- PdNi(11-20) surface [R-3m], 9.4 Å thick film: EAM (force field) γ_surf 1.76 J m-2
- Mo2SSe2Te [P21/m], two-dimensional structure, layer count 1: HSE06@PBE calculated VBM–CBM gap 1.87 eV
- SrBi2O4 [C2/m], two-dimensional structure, layer count 1: PBE+D3(BJ) average nearest-neighbor distance 2.149 angstrom, thickness d from the bottommost to the topmost atom 6.788 angstrom, a-axis lattice constant 4.357 angstrom, b lattice parameter 6.036 angstrom
- Cd3SeTe2(100) surface [I-4m2], 4.5 Å thick film: PBEsol γ_surf 0.25 J m-2